Crystal, Space group, System, Theory, Theoretical E_gap [eV], expt.
GdTlSe2, "R-3m, No. 166", "(11-20) slab, 8.3-Å-thick slab", r2SCAN, 1.73, -
Mn2Co5, "C2/m, No. 12", -, PBEsol+DMFT, 0.00, -
titanium(II) telluride, "Pnma, No. 62", "(001) slab, 10.0-Å-thick slab", HSE06, 0.00, -
Pd2CoNi3Sn8, "P1, No. 1", -, r2SCAN, 0.00, -
HfTiV2O8, Pm, -, HSE06, 2.21, -
HgZn3S2Se2, Pmm2, -, DD-r2SCANH+SOC, 1.88, -
LaScNi2Sn2, "P-3m1, No. 164", "(10-10) slab, 11.5-Å-thick slab", HSE03, 0.00, -
2H-SnS2, P-3m1, "sheet, 3 layers", PBEsol+D3, 1.17, SnS2 (P-3m1): band gap = 2.27 eV (monolayer)
Y4Ag2ZnAl, "R-3m, No. 166", -, PBEsol, 0.00, -
RuCo2CuAl4, I4/mmm, -, HSE03, 0.00, -
Cd2ZnS2Te, "Imm2, No. 44", "(100) slab, 4.1-Å-thick slab", HSE06, 2.78, -
Y2Ge5, "Pmmn, No. 59", -, HSE06, 0.00, -